Simulation summary

- O-deficient site (V_O) with added H close to the a-Al₂O₃/a-InGaZnO₄ interface, 0.4 Å into the amorphous Al2O3 from interface 2: HSE (remark: one site in one model; the defect moves or rebonds away from this site; an unsure charge correction; a lower structure may be missing; the passivant doesn't stay bonded at the defect; its depth differs with its charge; not checked against measurements) binding energy of H relative to interstitial H at 5.2 Å into the amorphous Al₂O₃, positive for bound, EF at the a-InGaZnO₄ VBM 0.20 eV, binding energy relative to interstitial H 5.2 Å into amorphous Al₂O₃, bound positive, midgap Fermi level of amorphous InGaZnO₄ 0.20 eV, binding energy versus interstitial H 5.2 Å into amorphous Al₂O₃, positive if bound, n-type limit with EF at the a-InGaZnO₄ CBM 0.20 eV